Computed values

Task: estimate the revPBE result for WS3 (Pm-3m, cubic) (remark: doubtful: it includes the strain energy of another functional's geometry).
Answer: total energy with respect to the P6/mmm structure 40.90 meV/atom

Task: estimate the CHGNet 0.3.0 (machine-learned potential) result for Ti (I4/mmm, tetragonal).
Answer: total energy with respect to the P6/mmm structure -17.49 meV/atom

Task: estimate the DFT-PBEsol result for Hg (C2/m) (remark: doubtful: it includes the strain energy of another functional's geometry).
Answer: total energy with respect to the P6/mmm structure 33.24 meV/atom

Q: What does DFT (LDA) give for Ag2Hg (P-6m2, hexagonal) (remark: doubtful: it includes the strain energy of another functional's geometry)?
A: The total energy with respect to the P6/mmm structure is -23.50 meV/atom.